DFT results

Formula  Space group  Theory  Remark  ΔE$_{mix}$ vs. Cmmm NbTa$_5$ and Cmmm NbRu$_5$ [meV atom⁻¹]
ordered Nb$_{0.5}$Ta$_{0.5}$Ru$_2$  Amm2  LDA  doubtful: it includes the strain energy of another functional's geometry  -1.421